{"compound": "AgCs2NbS4", "space_group": "Fddd", "method": "HSEsol", "computed minimum vertical gap between the valence and conduction bands [eV]": 3.30, "computed band gap in the presence of spin-orbit coupling [eV]": 3.18, "mass density [g cm⁻³]": 3.88, "energy above the lowest-energy combination of other phases [meV per atom]": -40}
{"compound": "Cu11Mn13O32", "space_group": "R32", "method": "r²SCAN+U", "computed minimum vertical gap between the valence and conduction bands [eV]": 0.44}